At the DFT (r2SCAN) level, AgTaO₂F₂ in P2₁/m shows a maximum phonon wavenumber of 926 1/cm, a highest LO phonon frequency at Γ of 917 1/cm, a ⟨ω_ph⟩ of 290 1/cm, a Debye temperature from the mean lattice vibrational frequency of 556 K, a largest gap in the vibrational density of states (VDOS) of 57 1/cm and an E_ZPE of 53.9 meV atom⁻¹. According to DFT (r2SCAN), Sr4F9 in I4/mmm (remark: has imaginary modes; may be too low, without LO-TO splitting) has a maximum phonon wavenumber of 356 1/cm. According to r²SCAN+U, SrCo₄O₈ in C2/m (300 K) has a wavenumber below which vibrational modes carry 50% of the heat current of 162 1/cm and a wavenumber below which vibrational modes carry 90% of the heat current of 343 1/cm. At the r²SCAN with spin–orbit coupling level, hole transport in LaBiO₄ in C2/c (remark: The undoped crystal's own electrons and holes change the coefficient by 10 μV/K or more up to 10¹⁸ per cm³ at 900 K, and the second set's often at heavier doping and lower temperature too. Those values hang on the gap, and on giving electrons and holes the same relaxation time. r2SCAN usually makes a gap too narrow. HSE06 gives these bands a gap of 2.49 eV) shows a Seebeck coefficient (1e+18 cm⁻³ doping, 600 K) of 829 μV/K, a Seebeck coefficient (1e+19 cm⁻³ doping, 600 K) of 631 μV/K, a Seebeck coefficient (1e+20 cm⁻³ doping, 600 K) of 433 μV/K and a Seebeck coefficient (1e+21 cm⁻³ doping, 600 K) of 242 μV/K.